Simulation summary

| compound | symmetry | system | functional | remark | relative energy vs. P63/mmc ordering [meV/atom] |
|---|---|---|---|---|---|
| CuFe3 | Cmcm | - | PBEsol | doubtful | -3.509 |
| N2NbY | P-6m2 | - | MACE-MPA-0 (machine-learned potential) | - | 125.9 |
| AsLu2Te | P3m1 | - | r2SCAN+SOC | doubtful: it includes the strain energy of another functional's geometry | 53.32 |
| Y2AsSb | P3m1 | - | PET-MAD-S 1.6 (machine-learned potential) | - | 33.69 |
| LuNaTe2 | P3m1 | ordered P3m1 structure with 25% unlike-atom pairs | PET-OMAD-S (machine-learned potential) | - | 173.3 |
| MoN2Zn | P-6m2 | - | SCAN+rVV10 | doubtful: it includes the strain energy of another functional's geometry | 342.3 |